Computed values

At the r²SCAN+rVV10 level, C49 ZrSi2(010)/cubic CdTe(110) shows a minimum distance across the interface d_min of 2.82 Å and an interfacial dipole of -0.91 eV.
According to r²SCAN+rVV10, tetragonal Nb5Si3(110)/monoclinic Lu2SiO5(11-1) has a minimum distance across the interface d_min of 2.00 Å and an interfacial dipole of 1.88 eV.
According to r²SCAN+rVV10 with HSE06 band edges, a cubic Y3Al5O12(110)/tetragonal AlInAs2(112) [zincblende (110)] heterostructure has a barrier height for holes going from the film to the substrate of -3.55 eV and a barrier height for electrons going from the substrate to the film of 1.30 eV.
At the r²SCAN+rVV10 level, tetragonal SnO(001)/orthorhombic Zn2SnO4(001) [spinel (100)] shows an interface separation energy of 0.56 J m⁻², a minimum distance across the interface d_min of 2.63 Å and an interfacial dipole of -0.57 eV.
According to r²SCAN+rVV10 with HSE06 band edges, a tetragonal BiOF(001)/cubic GeTe(100) heterostructure has a barrier height for holes going from the film to the substrate of -3.17 eV.
According to r²SCAN+rVV10, a cubic CdTe(110)/tetragonal CdZnTe2(112) [zincblende (110)] heterostructure, coincidence cell 2 (remark: not checked against measurements) has a barrier height for holes going from the film to the substrate of -0.09 eV and a barrier height for electrons going from the substrate to the film of -0.28 eV.
According to r²SCAN+rVV10 with HSE06 band edges, a film of Ta(110) on Li-ended γ-LiAlO2-structured LiAlO2(101) has a Φ_Bn of 1.59 eV.
At the r²SCAN+rVV10 level, B2 NdZn(110)/cubic La2Hf2O7(110) shows a minimum distance across the interface d_min of 2.31 Å and an interfacial dipole of 1.19 eV.
At the r²SCAN+rVV10 with HSE06 band edges level, P63/mmc Ti2AlC(0001) on Pnma YFeO3(110) (remark: this method failed a lab check: a barrier's change between two metals on one substrate) shows a Φ_Bn of 0.95 eV and a Φ_Bp of 2.68 eV.
According to HSE06 + SOC, the AlGaAs (Al content 31.25%)/AlGaAs (Al content 43.75%) heterojunction on GaAs(001) has a barrier height for electrons going from the first layer to the second layer of 0.124 eV, a barrier height for holes going from the first layer to the second layer of 0.074 eV, a theoretical band gap E_g of the first layer of 1.718 eV and a theoretical band gap E_g of the second layer of 1.916 eV.
At the r2SCAN meta-GGA level, crystalline TaC/a-HfSiO4 (remark: a learned potential made the glass; this method failed its lab check) shows a metal gate effective work function of 4.278 eV.
At the r²SCAN+rVV10 level, cubic LaS(100)/6H SiC(10-10) shows a minimum distance across the interface d_min of 2.50 Å.